[HSE06] nordenskiöldine (CaSn(BO₃)₂): ΔHf = -2.50 eV/atom
[r2SCAN] VCrAlC in P3̄m1, no. 164, neutral v_C: change in total supercell magnetisation on introducing a vacancy = 4.34 μB
[r2SCAN] LiH (lithium hydride) in Fm3̄m, no. 225: volumetric mass density = 0.82 g cm⁻³, E_coh per atom = 2.42 eV/atom; vs expt.: density = 0.77 g/cm³ (rock-salt), cohesive energy = 112.1 kcal/mol
[r2SCAN] ScMo in P4/nmm, no. 129: volumetric mass density = 5.99 g cm⁻³, E_hull (compound itself excluded from the hull) = 19 meV/atom, E_coh per atom = 4.81 eV/atom, density of states at the Fermi level = 0.68 per eV per atom
[r2SCAN] RuGa₃ in P4₂/mnm, no. 136: shear modulus = 71 GPa, Young's modulus E = 178 GPa
[r2SCAN] B2 YAu in Pm-3m: volumetric mass density = 10.30 g cm⁻³, E_coh per atom = 4.68 eV/atom, density of states at the Fermi level = 0.51 per eV per atom
[r2SCAN+U+rVV10] double perovskite barium nickel tungstate, (111) surface plane: surface energy σ = 1.31 J m⁻²
[r2SCAN+rVV10] PbTb₂Te₄ in Pnma, no. 62: volumetric mass density = 7.20 g cm⁻³, E_hull (compound itself excluded from the hull) = 37 meV/atom
[r2SCAN] La₂₈IrPd₁₁ in Cm, no. 8, dilute solid solution of iridium: impurity solution enthalpy = -2.21 eV, E_sol(dopant) at the solubility limit = -0.09 eV, solute misfit volume ΔV = -3.3 Å3, binding energy E_bind between a dopant atom and a vacancy = -0.21 eV
[r2SCAN+rVV10] BiRuO₅ in P1, no. 1: volumetric mass density = 5.86 g cm⁻³, E_hull (compound itself excluded from the hull) = 159 meV/atom, E_coh per atom = 4.25 eV/atom
[r2SCAN+rVV10] CsSrBr3 in Pnma: atomic volume = 39.8 Å^3/atom
[r2SCAN+U+rVV10] TiV₂O₄ in Fd3̄m, no. 227, (311) surface plane (remark: may be polar): surface energy σ = 1.83 J m⁻²